Computed values

Formula & Space group & Method & Result & observed \\
\hline
Ti$_4$Fe$_7$Ge$_6$ & Im$\bar{3}$m, cubic & r2SCAN & magnetisation 0.35 T; spin polarisation at Fermi level -3 % & - \\
Mn$_9$Co$_7$ & Pm$\bar{3}$m, cubic & r2SCAN & magnetisation 1.86 T; spin polarisation at Fermi level 84 % & - \\
CrCoNiGa & F$\bar{4}$3m, cubic & r2SCAN & magnetisation 1.00 T; spin polarisation at Fermi level 88 % & - \\
Ni2RhPt8 & C2/m & r2SCAN & magnetisation 0.39 T; spin polarisation at Fermi level -22 % & - \\
ScZr$_5$Zn$_4$ & P4/mmm, tetragonal & r2SCAN & magnetisation 0.049 T; spin polarisation at Fermi level 8 % & - \\
CaIrBr$_6$ & C2/m, monoclinic & r2SCAN+rVV10 & magnetisation 0.044 T & - \\
MgCu2-type ZrZn$_2$ & - & r2SCAN & magnetisation 0.26 T; spin polarisation at Fermi level 12 % & saturation magnetisation 0.04 T \\
Mn$_3$Ti$_3$Sb$_2$O$_{16}$ & P1, triclinic & r2SCAN+U & magnetisation 0.46 T & - \\
Sr4InP & P4/mmm & r2SCAN & magnetisation 0.001 T; spin polarisation at Fermi level 74 % & - \\
TiTa$_6$Mo$_5$ & Cmmm, orthorhombic & r2SCAN & magnetisation 0.038 T; spin polarisation at Fermi level 1 % & - \\
Ti$_6$IrZn & Pm$\bar{3}$, cubic & r2SCAN & magnetisation 0.34 T; spin polarisation at Fermi level -5 % & - \\
Co$_2$MnO$_6$ & Cmce, orthorhombic & r2SCAN+U+rVV10 & magnetisation 0.38 T & - \\
Sr$_{12}$As$_5$N$_2$ & C2/m, monoclinic & r2SCAN+rVV10 & magnetisation 0.052 T; spin polarisation at Fermi level 79 % & - \\
Fr$_3$NpF$_6$ & C2/m, monoclinic & r2SCAN & magnetisation 0.18 T & - \\
KCuRuF6 & C2 & r2SCAN & magnetisation 0.16 T & - \\
Ba2Ca4Ni & I4/mmm & r2SCAN & magnetisation 0.015 T; spin polarisation at Fermi level 22 % & - \\